Simulation summary

Crystal  Symmetry  Case  Functional  Remark  Result
Fe7Ni2  Fmmm  -  DFT-r2SCAN  -  shear modulus G 73 GPa; Young's modulus of elasticity 194 GPa
LiRhHfO₄  Imma  (110) surface plane  DFT-r2SCAN  -  surface energy 1.4 J/m2
Ag2HgSnS4  Pmn21  -  r²SCAN+rVV10  -  shear modulus G 12 GPa; Young's modulus of elasticity 34 GPa
ordered Hf₀.₅Zr₂.₅Si₂  P4/m  (201) surface plane  DFT-r2SCAN  -  surface energy 2.0 J/m2
Mn₃Co  Cmcm  (021) surface plane  DFT-r2SCAN  -  surface energy 2.0 J/m2
ordered CaMg₀.₅Zn₀.₅  Cmcm  -  DFT-r2SCAN  -  B_0 31 GPa
CaPd₂Ga  Pnma  -  revTPSS  -  density ρ 7.37 g/cm3; DOS at the Fermi level 0.46 per eV per atom
BaLaPd₂As₂  P3̄m1  -  isotropic Eliashberg theory in r²SCAN  -  superconducting T_c within the isotropic approximation to Eliashberg theory 0.0 K
Li₆Sr₅  Cmmm  -  DFT-PBEsol  -  mean atomic volume 36 A^3/atom
Sr₆ZrO₈  Fm3̄m  temperature: 300, mass of: O, mass: 70.0  Boltzmann equation in r²SCAN, with O's mass set to 70  -  off-diagonal share of the phonon thermal conductivity at 300 K from r2SCAN Boltzmann transport with one atomic species assigned a different mass 9.00 %; four-phonon contribution to the total scattering rate of heat-carrying phonons at 300 K with one element's mass modified (BTE, r2SCAN) 10.0 %; phonon mean free path at 50% cumulative lattice thermal conductivity at 300 K (BTE, r2SCAN, one element's mass changed) 16.4 nm; BTE-calculated LTC along the a axis at 300 K using r2SCAN with one element assigned a different mass 3.72 W/m·K; κ_l,b (300 K, BTE, r2SCAN, mass substitution on one element) 3.72 W/m·K; c-axis lattice thermal conductivity at 300 K from the Boltzmann transport equation in r2SCAN with the atomic mass of one element altered 3.72 W/m·K
Al₂MoO₆  P4₂/mnm  -  r²SCAN+U  -  Γ_4ph/Γ_total of heat-carrying phonons at 300 K (r2SCAN+U, BTE) 4.1 %; enhancement of lattice thermal conductivity by isotopic purification at 300 K (r2SCAN+U) 2.2 %
FeB4  Pnnm  -  r²SCAN, for the best-conducting or the mean polarisation  above a zero of ε1 at 0.95 eV that is too damped to count  first plasmon energy E_p (best-conducting or mean polarisation) 9.17 eV
Hf₃GaN  Cmcm  -  DFT-r2SCAN  -  mean atomic volume 16 A^3/atom
SrCo₂Ga₃  P6/mmm  (112̄0) surface plane  DFT-r2SCAN  -  electron work function 4.0 eV
triclinic Sr₂V₂O₇  -  -  DFT-HSE06  -  ΔE_f -2.9 eV/atom
Cu2Al2Te3Se  C2  -  DFT-HSE06  -  calculated minimum direct energy gap 2.03 eV; calculated energy gap including spin-orbit interaction 1.86 eV
Ba₂HgO₂Cl₂  C2/m  -  HSEsol, of the electrons alone, at long wavelengths  -  optical anisotropy Δn 0.054; index of refraction (n) 1.831
Na₇Cd₅  C2/m  -  r²SCAN+rVV10, for the best-conducting or the mean polarisation  -  first plasmon energy E_p (best-conducting or mean polarisation) 7.62 eV
V4O5(PO4)2  P1  -  r²SCAN+U  -  density ρ 3.91 g/cm3; formation energy ΔE_cp relative to the most competing phases -4 meV/atom
Zn₂TaN₃  Cmc2₁  gap: HSE06, wavelength: 589, thickness: 500  r²SCAN with independent particles and HSE06's gap, at long wavelengths  -  zero-frequency IPA refractive index n(0) 2.43; IPA birefringence Δn(0) in the static limit 0.072
W₂CuAl₅  P4/mmm  -  the Boltzmann equation for a metal (on r²SCAN's electron-phonon coupling, with PBEsol's spin-orbit correction)  -  electronic mean free path ℓ at T = 300 K from r²SCAN, with any spin–orbit coupling correction included 33.0 nm; resistivity due to phonon scattering at 300 K, calculated with the r2SCAN functional and any correction for spin-orbit interaction 22.50 μΩ·cm; ρ(300 K) for 8 nm × 8 nm wire (r2SCAN, SOC-corrected where applicable) 40.1 μΩ·cm; τ_Drude (300 K, r2SCAN, SOC-corrected where applicable) 57.9 fs; resistivity along the most resistive direction divided by that along the least resistive (r²SCAN, any spin-orbit correction included) 2.37; phonon-limited resistivity at 300 K along the most conductive direction (r2SCAN, with any spin-orbit correction) 13.82 μΩ·cm
Ba4SI3  P2/c  -  r²SCAN+rVV10  -  ΔE_f -1.8 eV/atom
SnSe5  C2/m  -  AMSET without the carriers' screening of phonons (r²SCAN's bands fitted to HSE06's, with spin-orbit coupling)  -  AMSET electron drift mobility at T = 900 K 16 cm² V⁻¹ s⁻¹; maximum n-type power factor at 900 K (AMSET) 18.7 μW/(cm K²); S (AMSET, n_e = 10¹⁹ cm⁻³, T = 900 K) -437 μV/K; maximum figure of merit zT under electron doping at 900 K using an assumed lattice thermal conductivity 0.96; AMSET electron mobility along the second-best axis at 900 K 21 cm² V⁻¹ s⁻¹; polar optical phonon scattering rate of electrons in the pure crystal at 900 K 269.2 per ps
Th₅SbTe₄  I4/m  -  r²SCAN+rVV10  -  net magnetic moment μ 0.0 μB per atom